Formula	Space group	Functional	Mean atomic volume [Å³ per atom]
monoclinic ordered Mg₀.₈Cd₀.₂O	C2/m	SG4	10.1
rhombohedral Sc₂In₂AlN₅ (scandium indium aluminum nitride)	R3̄m	optB88-vdW	11.6
cubic VRuP (vanadium ruthenium phosphide)	F4̄3m	r2SCAN meta-GGA	14.7
monoclinic Ag₃AlIn₂Te₆ (silver aluminum indium telluride)	C2	r2SCAN meta-GGA	32.9